First-principles data

1. anti-bixbyite Mg$_3$P$_2$: r2SCAN meta-GGA shear modulus 36 GPa, E-modulus 90 GPa
2. Sr$_2$(SO$_4$)$_2$·H$_2$O (space group P3$_1$21): r2SCAN meta-GGA mean atomic volume 13.1 Å^3/atom
3. Ti-Mn-Fe-Ni compound Ti$_4$Mn$_3$Fe$_3$Ni$_2$ (space group P-6m2): r2SCAN meta-GGA net magnetization 1.03 μB per atom
4. Ag$_3$PSe$_4$ (space group Pmn2$_1$): r2SCAN meta-GGA computed band gap E$_g$ 0.84 eV
5. Ag$_2$GeHgS$_2$Te$_2$ (space group C2): r2SCAN+rVV10 volumetric mass density 6.34 g/cm3, formation energy with respect to competing phases 47 meV per atom, cohesive energy per atom 2.96 eV per atom
6. uranium platinum silicide UPt$_2$Si$_2$ (space group P4/nmm): r2SCAN meta-GGA shear modulus 57 GPa, E-modulus 154 GPa
7. ReTcO6 (space group Fm-3m): r2SCAN meta-GGA shear modulus 133 GPa, E-modulus 339 GPa
8. Ca15Ir16In8 (space group Pmm2), no spin: r2SCAN meta-GGA mean atomic volume 22.4 Å^3/atom